We ran PBE+D3(BJ) on Zn$_2$InAl$_3$O$_8$ (R-3m) (remark: doubtful: it includes the strain energy of another functional's geometry) and found that its formation enthalpy is -2.34 eV per atom. When Sn$_2$GeC (P3m1) is calculated with PBE (remark: doubtful: it includes the strain energy of another functional's geometry), the formation enthalpy is 0.66 eV per atom.